SrPtSbO6 [P312], (0001) facet, terminated by half a plane of Sr, with 3 O beneath; r2SCAN meta-GGA; Sr surface-atom displacement along the outward normal, referenced to the slab center: -0.48 Å
CuC2N3 [Cmcm], Zn replacing Cu (Zn_Cu); r2SCAN+rVV10 with HSE06 band edges; ZPL energy for hole capture by the 0 charge state: 2.44 eV; reorganisation energy λ for hole capture by a centre of charge 0: 0.82 eV; ⟨ħω⟩ (h⁺ capture, initial q = 0): 48 meV; classical barrier for nonradiative hole capture in charge state 0: 0.79 eV; luminescence peak if a centre of charge 0 captures a hole radiatively: 1.61 eV; luminescence band width at 300 K for capture of a hole by the defect with charge 0: 0.55 eV
SrCa5S6 [C2/m], H in an interstitial position (H_i), in the growth that favours it most; r2SCAN with HSE06 band edges; energy of formation for net charge +1 with the electron chemical potential at the VBM: 0.12 eV; energy of formation for net charge -1 with the electron chemical potential at the VBM: 4.43 eV
BaPdTe [I41md], interstitial H; DD-RSH-CAM (remark: further charges may be stable); (+/-) thermodynamic transition level above the valence band edge: 0.04 eV; (+/-) thermodynamic transition level below the conduction band edge: 1.09 eV
YSc3Se6 [P21/m], Br replacing Se (Br_Se), site 2e at 0.45 0.25 0.11; HSE06 hybrid DFT; (+/0) thermodynamic transition level above the valence band edge: 1.14 eV; (+/0) thermodynamic transition level below the conduction band edge: 0.03 eV
Pr3NS3 [Pnma], (001) facet, S-terminated, with S, Pr, Pr, Pr, NS, NS, Pr, Pr, Pr, S, S, S, S and 2 Pr beneath, from the bulk band edges; r2SCAN meta-GGA (remark: 4f levels left out); EA: 4.1 eV
Mn2CoSn3 [Cmmm], (010) surface, ending in half a plane of CoSn over Sn; r2SCAN meta-GGA; directionally averaged tensile surface stress: 0.9 N/m
beta-quartz-type AlPO4, (10-12) facet, O-terminated, with O beneath, from the bulk band edges; HSE06 hybrid DFT; EA: 2.8 eV
BaGaAlSe4 [P4/nbm], (100) facet, terminated by 2 Se, with BaGaAl beneath, from the bulk band edges; HSE06 hybrid DFT; ionization energy: 6.5 eV
BaCuO2 [Cmcm], (010) facet, Ba-terminated, with 2 O beneath; r2SCAN meta-GGA; specific surface energy: 0.6 J/m2
MgP2O6 [C2/c], C replacing O (C_O), site 8f at 0.08 0.11 0.15; DD-RSH-CAM; (2+/+) thermodynamic transition level above the valence band edge: 3.16 eV; (2+/+) thermodynamic transition level below the conduction band edge: 7.53 eV; (+/0) thermodynamic transition level above the valence band edge: 4.09 eV; (+/0) thermodynamic transition level below the conduction band edge: 6.60 eV; (0/-) thermodynamic transition level above the valence band edge: 6.19 eV; (0/-) thermodynamic transition level below the conduction band edge: 4.50 eV
InAl2P3 [Cc], vacant Al site (Va_Al), site 4a at 0.0 0.25 0.5, in the growth that favours it most; r2SCAN with HSE06 band edges; energy of formation for net charge +1 with the electron chemical potential at the VBM: 1.73 eV; energy of formation for net charge -2 with the electron chemical potential at the VBM: 6.05 eV; energy of formation for net charge -3 with the electron chemical potential at the VBM: 7.66 eV